* gold bismuth oxide (AuBiO2) (P3m1, #156): PBE+D3(BJ) (remark: doubtful) a-axis lattice constant 4.009 Å
* Pt3NiGe2Si2 (Pm, #6), (001) plane strained biaxially by +1.5%: GGA-PBEsol a-axis lattice constant 5.661 Å, lattice parameter b 3.617 Å, unit-cell parameter c 5.858 Å, density 11.70 g/cm^3, average nearest-neighbor distance 2.413 Å, shortest Pt–neighbor distance in the first coordination shell 2.432 Å
* tin silicide (Sn3Si) (P-4m2, #115): GGA-PBE a-axis lattice constant 4.494 Å, unit-cell parameter c 6.370 Å, density 4.959 g/cm^3, average nearest-neighbor distance 2.717 Å, shortest Sn–neighbor distance in the first coordination shell 2.677 Å, longest Sn–neighbour distance in the first coordination sphere 2.835 Å
* Si6Ge3CSn2 (P1, #1), (010) plane strained biaxially by +3%: GGA-PBEsol a-axis lattice constant 6.899 Å, lattice parameter b 6.728 Å, unit-cell parameter c 6.927 Å, density 4.125 g/cm^3, average nearest-neighbor distance 2.248 Å, shortest C–neighbor distance in the first coordination shell 1.980 Å
* hafnium titanium oxide (HfTiO4) (Pmn21, #31), (001) plane strained biaxially by +2.25%: GGA-PBEsol a-axis lattice constant 3.970 Å, lattice parameter b 6.348 Å, unit-cell parameter c 8.894 Å, density 4.303 g/cm^3, average nearest-neighbor distance 1.887 Å, shortest Ti–neighbor distance in the first coordination shell 1.792 Å; vs measured: unstrained HfTiO4 (Pbcn): density = 7.21 g/cm³
* B6N5P (P-6m2, #187): r²SCAN+D3(BJ) a-axis lattice constant 2.645 Å, unit-cell parameter c 20.05 Å, density 2.268 g/cm^3, average nearest-neighbor distance 1.527 Å
* hafnium zirconium sulfide (HfZr3S8) (I-42m, #121): GGA-PBE a-axis lattice constant 6.243 Å, unit-cell parameter c 12.88 Å, density 4.690 g/cm^3, average nearest-neighbor distance 2.517 Å, shortest S–neighbor distance in the first coordination shell 2.450 Å, longest S–neighbour distance in the first coordination sphere 2.741 Å
* lanthanum cobalt oxide (La2CoO4) (I4/mmm, #139), (001) plane strained biaxially by +2%: GGA-PBEsol a-axis lattice constant 3.842 Å, unit-cell parameter c 12.46 Å, density 7.236 g/cm^3, average nearest-neighbor distance 2.117 Å, shortest Co–neighbor distance in the first coordination shell 1.921 Å, longest Co–neighbour distance in the first coordination sphere 1.921 Å
* BePr3PSe4 (P-43m), at 3 GPa: GGA-PBEsol a-axis lattice constant 6.102 Å, density 5.689 g/cm^3, average nearest-neighbor distance 2.476 Å, shortest Be–neighbor distance in the first coordination shell 2.135 Å, longest Be–neighbour distance in the first coordination sphere 2.135 Å, change in cell volume -4.470 %
* Ga4Al4N7P (Cm), -1.2% biaxial strain in the (010) plane: GGA-PBEsol a-axis lattice constant 21.50 Å, lattice parameter b 3.254 Å, unit-cell parameter c 5.535 Å, density 4.575 g/cm^3, average nearest-neighbor distance 1.917 Å, shortest Ga–neighbor distance in the first coordination shell 1.946 Å
* molybdenum tungsten oxide (MoWO5) (I4mm, #107), P = 20 GPa: GGA-PBE a-axis lattice constant 5.279 Å, unit-cell parameter c 6.896 Å, density 6.218 g/cm^3, average nearest-neighbor distance 1.838 Å, shortest O–neighbor distance in the first coordination shell 1.800 Å, longest O–neighbour distance in the first coordination sphere 1.870 Å
* Sr2TiSnO6 (P4/mmm), at 8 GPa: DFT-LDA a-axis lattice constant 5.501 Å, unit-cell parameter c 3.905 Å, density 6.152 g/cm^3, average nearest-neighbor distance 2.083 Å, shortest O–neighbor distance in the first coordination shell 1.895 Å, longest O–neighbour distance in the first coordination sphere 1.995 Å
* lithium zinc indium selenide (LiZn2InSe4) (I-42m, #121), P = 0.5 GPa: GGA-PBE a-axis lattice constant 5.816 Å, unit-cell parameter c 11.73 Å, density 4.759 g/cm^3, average nearest-neighbor distance 2.507 Å, mean bond length between the Li site and its 4 nearest neighbours 2.511 Å
* ScInAl2O6 (R3): GGA-PBEsol a-axis lattice constant 5.127 Å, unit-cell parameter c 13.59 Å, density 4.989 g/cm^3, average nearest-neighbor distance 1.963 Å
* zirconium tin selenide (ZrSnSe4) (I-4, #82): GGA-PBEsol a-axis lattice constant 5.754 Å, unit-cell parameter c 10.92 Å, density 4.831 g/cm^3, average nearest-neighbor distance 2.537 Å, shortest Sn–neighbor distance in the first coordination shell 2.553 Å, longest Sn–neighbour distance in the first coordination sphere 2.553 Å
* nickel cadmium oxide (Ni5CdO8) (P1, #1): PBE+U a-axis lattice constant 5.921 Å, lattice parameter b 5.934 Å, unit-cell parameter c 5.943 Å
* titanium tungsten oxide (TiWO5) (I4mm, #107): GGA-PBEsol a-axis lattice constant 5.134 Å, unit-cell parameter c 9.235 Å, density 4.253 g/cm^3, average nearest-neighbor distance 1.849 Å
* holmium iron arsenide (HoFe4As12) (Im-3, #204): GGA-PBE a-axis lattice constant 8.331 Å
* K2Zn6O7 (P42/mnm), -2.4% biaxial strain in the (001) plane: r2SCAN meta-GGA a-axis lattice constant 10.59 Å, unit-cell parameter c 3.412 Å, density 5.060 g/cm^3, average nearest-neighbor distance 2.028 Å, shortest Zn–neighbor distance in the first coordination shell 1.865 Å, longest Zn–neighbour distance in the first coordination sphere 2.000 Å
* scandium silver cobalt fluoride (ScAgCoF6) (P321, #150): PBE+U a-axis lattice constant 9.390 Å, unit-cell parameter c 4.995 Å
* Zn2SSe (P3m1, #156), (0001) plane strained biaxially by +3%: GGA-PBEsol a-axis lattice constant 4.002 Å, unit-cell parameter c 18.74 Å, density 4.635 g/cm^3, average nearest-neighbor distance 2.379 Å, shortest Zn–neighbor distance in the first coordination shell 2.324 Å, longest Zn–neighbour distance in the first coordination sphere 2.454 Å
* HfZrS2Se2 (Cm), +2.25% uniaxial strain along [001]: PBE+D3(BJ) a-axis lattice constant 13.47 Å, lattice parameter b 3.659 Å, unit-cell parameter c 6.499 Å, density 5.840 g/cm^3, average nearest-neighbor distance 2.589 Å, shortest Se–neighbor distance in the first coordination shell 2.671 Å
* scandium aluminum nitride (ScAlN2) (R-3m, #166): GGA-PBEsol a-axis lattice constant 3.032 Å, unit-cell parameter c 14.68 Å, density 4.261 g/cm^3, average nearest-neighbor distance 2.111 Å, shortest interatomic distance involving Al 2.085 Å
* KNaMn2O3 (P212121): PBE+U a-axis lattice constant 6.589 Å, lattice parameter b 6.602 Å, unit-cell parameter c 9.928 Å